Simulation summary

Within r2SCAN+rVV10, Bi adatom at a close-packed Al(100) step is found to have a distance to the nearest Al atom (at the step's foot) of 2.88 Å and a magnitude of its Hirshfeld spin moment (at the step's foot) of 0.00 μB.